We ran ωB97M-V//ωB97X-D3(BJ) on the gas-phase silylation VOCl3 + Si2H6 → VO(SiH3)Cl2 + SiH3Cl (remark: not checked against measurements; a species has a lower, rearranged form) and found that its Δ_rH(298 K) is -7.1 kJ/mol, its ΔG_r at 1 bar and 100 °C is -13.2 kJ/mol, its ΔG_r at 1 bar and 200 °C is -14.2 kJ/mol, its ΔG_r at 1 bar and 300 °C is -15.1 kJ/mol and its ΔG_r at 1 bar and 400 °C is -16.0 kJ/mol.